Computed values

Q: What does r2SCAN+rVV10 give for Ba₃Bi₂O₆ (I4/mmm, no. 139)?
A: The magnetic moment per atom is 0.00 Bohr magnetons per atom.

Q: What does r2SCAN give for LiHf₂H₆ (Immm, no. 71)?
A: The modulus of elasticity in shear is 59 GPa and the elastic modulus is 148 GPa.

Q: What does r2SCAN give for Mn3Ga2Al2 (C2/m)?
A: The magnetic moment per atom is 0.00 Bohr magnetons per atom.

Task: estimate the r2SCAN result for AgAlSnS₄ (I4̄, no. 82).
Answer: modulus of elasticity in shear 17 GPa and elastic modulus 43.1 GPa